Calculated properties

optB88-vdW//rev-vdW-DF2 run on *CH2N → *CH2 + *N on Al3Ta(110) (Al-terminated) (remark: not checked against measurements) finished: reaction energy (each species adsorbed separately) = -0.25 eV
HSE06 run on zinc-doped Hf0.5Zr0.5O2 in the polar Pca2_1 phase, Zn on 3.12% of cation sites with compensating V_O on 1.56% of O sites, at zero stress, single quasirandom Zr16Hf15ZnO63 supercell without domain walls, tensor axes: 1 long axis, 3 along P (P = 0 in fluorite) (remark: not checked against measurements) finished: piezoelectric constant d33 = -1.2 pm/V, piezoelectric constant d31 = -4.2 pm/V, piezoelectric constant d32 = -2.2 pm/V, piezoelectric constant d15 = -3.6 pm/V, piezoelectric constant d24 = 6.5 pm/V, piezoelectric constant d33,f of a clamped film (along c) = -3.01 pm/V
r²SCAN on HSE06 geometries run on cubic Y2O3 in Ia-3, vacancy of O next to a vacancy of O, charge -1, spin 1/2, about C2 symmetry, nucleus: O with 4 Y at 2.22 to 2.32 Å, 4.58 Å from the atom with the most spin, mean of 2 alike finished: quadrupole coupling eQVzz/h of ¹⁷O = -0.72 MHz, net spin on the atom (in its Voronoi cell) = 0.018 electrons
optB88-vdW//rev-vdW-DF2 run on reaction Si2* → 2 Si* on Co/Si-terminated CoSi(100) (remark: the same calculation in rev-vdW-DF2 missed its lab check; the saddle has no imaginary mode on a rigid slab; the top lies below the separated reactants or products) finished: activation barrier from the adsorbed reactant = 0.27 eV
scalar-relativistic r²SCAN run on neutral Si atom interacting with a neutral Ga atom in vacuum, lowest-lying state found, taken as positive with the positive pole at Ga finished: dipole moment (1.1 Å apart) = 0.17 D, dipole moment (1.2 Å apart) = 0.31 D, dipole moment (1.3 Å apart) = 0.47 D, dipole moment (1.4 Å apart) = 0.63 D, dipole moment (1.5 Å apart) = 0.79 D, dipole moment (1.6 Å apart) = 0.92 D
PBE0-D3(BJ) run on gas-phase reaction SnMe3(OSiH3) → SnMe3 + OSiH3 (remark: not checked against measurements) finished: bond dissociation enthalpy at 298 K = 409.0 kJ/mol, reaction entropy at 298 K and 1 bar = 150 J/(mol K)
r²SCAN+rVV10 run on 2H-Se2W, Ni at the W position finished: unpaired electrons (charge +1) = 1, unpaired electrons (charge -1) = 1, local moment on the Ni atom (charge +1, in its PAW sphere) = 0.07 μB, local moment on the Ni atom (charge -1, in its PAW sphere) = 0.06 μB
r²SCAN ΔSCF on r²SCAN+rVV10 geometries run on amorphous SiO2 with 4.1 OH per nm², surface O atom (bonded to Si, and to Hf of the adsorbate; 0.5 Å below the adsorbate-free surface's top heavy atom; one of 2 alike) beside the adsorbed product of the step O-H* + O-HfI3* → (O)2HfI2* + HI (earlier: HfI4 binds at O-H and loses I as HI), coverage 0.69 per nm² (remark: its lab check passed, but had no case like this; one small patch, and a learned potential made the glass; the surface is metastable, as it has a lower form; the product may have lower forms) finished: core-level O 1s binding energy (from the vacuum level of the adsorbate-free surface, calibrated to one measured line) = 537.46 eV, core-level O 1s binding-energy shift (relative to the substrate's own line) = -0.75 eV, initial-state part of the O 1s shift (relative to the substrate's own line) = -0.09 eV, final-state (screening) part of the O 1s shift (relative to the substrate's own line) = -0.66 eV